First-principles data

According to HSE06 on r2SCAN geometries, an In atom (bonded to 6 O at 2.08 to 2.25 Å) in a-InGaO (In:Ga = 3:1) (defect-free, quenched sample 7) (remark: such values missed their lab check, which had only other elements; a learned potential made the glass) has a C_Q(¹¹⁵In) of 149 MHz.

At the LAK on r2SCAN geometries level, an In atom (bonded to 5 O; 3.50 Å from the defect) at an O vacancy (charge +2; the missing O was bonded to 1 In and 2 Ga; nearest metals Ga at 1.7 Å, In at 2.3 Å, Ga at 2.9 Å, Ga at 3.0 Å and In at 3.5 Å) in amorphous indium gallium zinc oxide with an atomic ratio of In:Ga:Zn = 3:2:1 (remark: such values missed their lab check, which had only other elements; a learned potential made the glass) shows a C_Q(¹¹⁵In) of -87 MHz.

According to r2SCAN, an In atom (bonded to 5 O at 2.02 to 2.36 Å) in amorphous indium gallium zinc oxide with an atomic ratio of In:Ga:Zn = 10:1:1 (defect-free, quenched sample 7) (remark: such values missed their lab check, which had only other elements; a learned potential made the glass) has a C_Q(¹¹⁵In) of 310 MHz and an electric field gradient asymmetry parameter of 0.81.

At the LAK on r2SCAN geometries level, an In atom (neighbours O at 2.07, 2.13, 2.17, 2.29 and 2.31 Å; H at 1.87 Å; nearest metal Zn at 3.22 Å; 1.87 Å from the defect) at an O vacancy holding two H (charge 0; as two H on metals; the missing O was bonded to 4 In; nearest metals In at 1.9 Å, In at 2.1 Å, In at 2.4 Å, In at 2.6 Å and In at 3.4 Å) in amorphous In-Zn oxide (In:Zn = 2:1) (remark: such values missed their lab check, which had only other elements; a learned potential made the glass) shows a C_Q(¹¹⁵In) of -198 MHz and an electric field gradient asymmetry parameter of 0.77.

At the LAK on r2SCAN geometries level, an In atom (bonded to 6 O; 3.82 Å from the defect) at an O vacancy holding two H (charge +2; as one H on metal and a hydroxyl; the missing O was bonded to 2 In and 1 Zn; nearest metals Zn at 1.9 Å, In at 2.3 Å, In at 2.5 Å, Zn at 2.7 Å and In at 3.4 Å) in a-InZnO (In:Zn = 5:1) (remark: such values missed their lab check, which had only other elements; a learned potential made the glass) shows a C_Q(¹¹⁵In) of -112 MHz.

At the r2SCAN level, an In atom (bonded to 6 O; 3.31 Å from the defect) at interstitial H (charge -1; as H on metal; nearest metals Zn at 1.6 Å, In at 1.9 Å, In at 3.1 Å, In at 3.3 Å and Zn at 3.5 Å) in amorphous indium gallium zinc oxide with an atomic ratio of In:Ga:Zn = 2:1:3 (remark: such values missed their lab check, which had only other elements; a learned potential made the glass; usually not the lowest form at this charge) shows a C_Q(¹¹⁵In) of 222 MHz and an electric field gradient asymmetry parameter of 0.35.

According to LAK on r2SCAN geometries, an In atom (with a share of the trapped electrons; neighbours O at 2.01, 2.16 and 2.19 Å; nearest metal In at 2.74 Å; 4.03 Å from the defect) at interstitial H (charge -1; as a hydroxyl; nearest metals In at 2.6 Å, In at 2.7 Å, In at 2.7 Å, In at 3.0 Å and In at 3.1 Å) in amorphous indium gallium zinc oxide with an atomic ratio of In:Ga:Zn = 4:1:1 (remark: such values missed their lab check, which had only other elements; a learned potential made the glass; it may ionize in a larger cell; metals trap two of the electrons, and in HSE06 such forms are almost never as stable as charge +1) has a C_Q(¹¹⁵In) of -447 MHz and an electric field gradient asymmetry parameter of 0.33.

According to HSE06 on r2SCAN geometries, an In atom (bonded to 6 O; 2.54 Å from the defect) at interstitial H (charge -1; as a hydroxyl; nearest metals In at 2.5 Å, Ga at 2.7 Å, In at 2.8 Å, In at 2.8 Å and Ga at 2.9 Å) in a-InGaO (In:Ga = 2:1) (remark: such values missed their lab check, which had only other elements; a learned potential made the glass; it may ionize in a larger cell; metals trap two of the electrons, and in HSE06 such forms are almost never as stable as charge +1; includes a lasting rearrangement of the glass) has a C_Q(¹¹⁵In) of 129 MHz.

At the r2SCAN level, an In atom (bonded to 6 O; 3.40 Å from the defect) at interstitial H (charge -1; as a hydroxyl; nearest metals Ga at 2.4 Å, In at 2.8 Å, Ga at 2.9 Å, Ga at 3.1 Å and Ga at 3.4 Å) in amorphous In-Ga oxide (In:Ga = 1:2) (remark: such values missed their lab check, which had only other elements; a learned potential made the glass; metals trap two of the electrons, and in HSE06 such forms are almost never as stable as charge +1) shows a C_Q(¹¹⁵In) of 323 MHz and an electric field gradient asymmetry parameter of 0.52.

According to HSE06 on r2SCAN geometries, an In atom (bonded to 6 O at 2.05 to 2.43 Å) in amorphous In-Ga-Zn oxide (In:Ga:Zn = 2:1:2) (defect-free, quenched sample 6) (remark: such values missed their lab check, which had only other elements; a learned potential made the glass) has a C_Q(¹¹⁵In) of -325 MHz.

According to LAK on r2SCAN geometries, an In atom (bonded to 5 O; 3.83 Å from the defect) at an O vacancy holding one H (charge +1; as H on metal; the missing O was bonded to 2 In and 2 Zn; nearest metals In at 1.9 Å, Zn at 2.0 Å, Zn at 2.4 Å, In at 2.6 Å and Ga at 3.5 Å) in amorphous In-Ga-Zn oxide (In:Ga:Zn = 5:1:3) (remark: such values missed their lab check, which had only other elements; a learned potential made the glass) has a C_Q(¹¹⁵In) of 272 MHz.

At the r2SCAN level, an In atom (bonded to 6 O at 2.10 to 2.31 Å) in a-InZnO (In:Zn = 1:2) (defect-free, quenched sample 5) (remark: such values missed their lab check, which had only other elements; a learned potential made the glass) shows a C_Q(¹¹⁵In) of -171 MHz and an electric field gradient asymmetry parameter of 0.37.